First-principles data

| Compound | Symmetry | Case | Method | Remark | ΔE_sub [eV] |
|---|---|---|---|---|---|
| V7Pt | Im-3m | Fe substituting for Pt, 1 in 4 | DFT-LDA | doubtful: it includes the strain energy of another functional's geometry | 0.61 |
| OsCd₂C₆N₆ | P-31m | O incorporated on the N sublattice, on 1 of 18 sublattice sites | HSE06 hybrid DFT | doubtful: it includes the strain energy of another functional's geometry | 0.15 |
| MoSi₇C₈ | I-4m2 | B incorporated on the Si sublattice (site 1 of 2), on 1 of 14 sublattice sites | DFT-LDA | doubtful: it includes the strain energy of another functional's geometry | 0.70 |
| 2H-TaS₂ | - | P incorporated on the S sublattice, on 1 of 16 sublattice sites | DFT-LDA | doubtful: it includes the strain energy of another functional's geometry | 2.03 |
| Cu₂CdGeS₃Te | Cm | P incorporated on the S sublattice (site 1 of 2), on 1 of 12 sublattice sites | DFT (PBEsol) | - | 1.08 |
| Sc2ZnO4 | R3m | S substituting for O (site 2 of 4), 1 in 16 | DFT (PBEsol) | - | 3.51 |
| Hg₂STe | I-42d | Se incorporated on the S sublattice, on 1 of 8 sublattice sites | PET-MAD-S 1.6 (machine-learned potential) | - | -0.09 |
| HfPt₂SSe₅ | P3m1 | P incorporated on the Se sublattice (site 5 of 5), on 1 of 20 sublattice sites | rVV10 | - | 1.43 |